Ca₃W₂N₆, (101) thin film, about 8 Å thick (on the ordered crystal's own axes); HISS (remark: doubtful: this k-mesh is coarse for a metal); EA: 3.0 eV
In₄Al₃GaS₆Se₂, two-dimensional crystal; TPSS (remark: doubtful); EA: 4.1 eV
monoclinic Na₂ZnPH(100) surface (#11), 6.0 Å film; r2SCAN+rVV10; EA: 1.1 eV
stannite Cu₂CdGeS₄(100) surface, 13.6 Å film; HSE12s; EA: 5.1 eV
orthorhombic SnSiGe₂(110) surface (#44), 3.9 Å film, hydrogen-capped; DFT-LDA; EA: 3.0 eV
Rb2AgCoCl6 (P-3m1), (10-10) surface, 5.9 Å film; TM; EA: 3.8 eV
orthorhombic KLiCu₂Cl₄(001) surface (#23), 4.0 Å film; DFT (PBEsol); EA: 2.6 eV
monoclinic Pd₂GeO₆ (#12), two-dimensional crystal, 2 layers; DFT (PBEsol); EA: 6.5 eV
trigonal RbMnVBr₆(112̄0) surface (#149), 13.3 Å film; HSE06 hybrid DFT; EA: 5.0 eV
Lu2S2Te (Immm), (010) surface, 13.1 Å film; DFT-LDA; EA: 3.9 eV
HfSnO4, (001) film, about 10 Å thick (on the ordered crystal's own axes); DFT (PBEsol); EA: 4.4 eV
trigonal CdZn₂STe₂(112̄0) surface (#156), 8.5 Å film; HSE06 hybrid DFT; EA: 3.5 eV
rhombohedral MgHg₂Zn₂Te₅(112̄0) surface (#160), 4.5 Å film; DFT (PBEsol); EA: 3.5 eV
orthorhombic In₂STe₂(100) surface (#44), 8.7 Å film; HSE06 hybrid DFT; EA: 3.8 eV
rhombohedral KBrF₆(112̄0) surface (#166), 11.5 Å film; r2SCAN+rVV10; EA: 4.5 eV
monoclinic Na₂HOBr(010) surface (#11), 7.4 Å film; DFT-LDA; EA: 2.5 eV
hexagonal Li₂S(112̄0) surface (#194), 5.8 Å film; r2SCAN meta-GGA; EA: 1.7 eV
SnGeBi2Se5 (Cm), (010) surface, 8.7 Å film; DFT-LDA; EA: 4.6 eV
tetragonal Li₂RaSiS₄(100) surface (#121), 9.9 Å film; r2SCAN meta-GGA; EA: 3.0 eV
monoclinic Cu2SiS3 (Cc), (010) surface, 11.0 Å film; r2SCAN meta-GGA; EA: 4.6 eV
trigonal Fr₂ThI₆(0001) surface (#164), 13.7 Å film; GAM; EA: 3.3 eV
rhombohedral SrGeF₆(112̄0) surface (#166), 7.1 Å film; optB88-vdW; EA: 4.1 eV
tetragonal AgZnPO₄(100) surface (#82), 10.2 Å film; r2SCAN+rVV10; EA: 4.7 eV
tetragonal Cs₄Cl₃Br(100) surface (#139), 10.5 Å film; DFT (PBEsol); EA: 1.2 eV
monoclinic InAl₃Sb₄(010) surface (#8), 11.1 Å film; DFT (PBEsol); EA: 4.3 eV
Na3LiWO5 (P-1), (001) surface, 14.1 Å film; HSE06 hybrid DFT; EA: 0.9 eV
trigonal GaTeSiAs (#156), two-dimensional crystal, 2 layers; rev-vdW-DF2 (remark: doubtful); EA: 4.7 eV
Be₃N₂, (101̄0) thin film, about 7 Å thick, with Zn for the outermost Be; HSE06 hybrid DFT; EA: 2.1 eV
tetragonal HgP₂(001) surface (#96), 9.8 Å film; HISS; EA: 3.2 eV
R-Nb2O5 (C2/m), (010) surface, 9.6 Å film; r2SCAN meta-GGA; EA: 4.1 eV [observed: Nb2O5 (phase not stated): electron affinity 4.25 eV (from conduction band minimum versus vacuum)]
trigonal La₂Pt₂SbP(112̄0) surface (#156), 8.8 Å film; r2SCAN+SOC; EA: 3.6 eV
trigonal Hf₂SnS₆ (#162), two-dimensional crystal, 2 layers; TM; EA: 5.7 eV